Simulation summary

r2SCAN-D4//ωB97X-D3(BJ) predicts that the gas-phase reaction of MoF5 with HN(CH3)2 to form Mo(N(CH3)2)F4 by proton transfer and HF elimination (remark: the same calculation in ωB97M-V missed its lab check on transition metals' reaction enthalpies) has a ΔH_rxn at 298 K of -47.2 kJ/mol.
PBE0-D3(BJ)/SMD//B3LYP-D4 predicts that the aqueous cleavage of the Si-Cl bond of Si(SiH3)3-Cl (a cluster model of silicon after a halogen's etch) by HF (6 further explicit waters, etchant at 1 mol/L, associative path) (remark: this method missed its lab check) has a ΔG of the reactant complex vs. separated reactants (25 °C) of 38.5 kJ/mol, a Gibbs free energy of the intermediate (adduct) relative to the separated reactants at 25 °C of 11.2 kJ/mol and a Gibbs energy ΔG of the post-reactive complex relative to the reactants at infinite separation (25 °C) of -6.8 kJ/mol.
hybrid DFT (HSE06) predicts that the Ta_Zr–Sr_Zr complex in monoclinic ZrO2 [P2_1/c] (charge 0, spin 1/2, about C1 symmetry, nucleus: Zr with 7 O at 2.04 to 2.31 Å, 3.91 Å from the atom with the most spin) (remark: this charge is never the stable one; the isotropic part is numerically unsure by about 3 MHz; the isotropic part lacks core polarization) has a smallest-magnitude principal value of the ⁹¹Zr hyperfine tensor of -3.71 MHz, a ⁹¹Zr principal hyperfine coupling constant of intermediate magnitude of -3.81 MHz and a largest-magnitude principal value of the ⁹¹Zr hyperfine tensor of -14.2 MHz.
DD-r2SCAN gives the Cd_Ga defect in β-Ga2O3 (6-fold O-coordinated Ga site, mean distance 2.00 Å, total magnetic moment 1 μB for q = 0 and 0 μB for q = -1) (remark: such values missed their lab check) a relaxation energy in charge state 0, from the equilibrium geometry of charge state -1 of 0.89 eV, a HR factor, q = 0, starting at the q = -1 geometry of 24, an effective vibrational energy ħΩ of the charge 0 state along the 0/-1 configuration coordinate of 30 meV, a relaxation energy in charge state -1, from the equilibrium geometry of charge state 0 of 1.24 eV, a HR factor, q = -1, starting at the q = 0 geometry of 29 and an effective vibrational energy ħΩ of the charge -1 state along the 0/-1 configuration coordinate of 38 meV.